At the DFT (r2SCAN) level, LaAl in No. 63 shows a unit cell dimension a of 9.483 Å, a b of 7.792 Å, a lattice constant c of 5.751 Å, a density of 5.186 g cm⁻³, a ⟨dNN⟩ of 2.998 Å and an average bond length from Al to its 2 closest atoms of 2.753 Å. In the lab, it shows a density of 5.145 g/cm³ (X-ray density).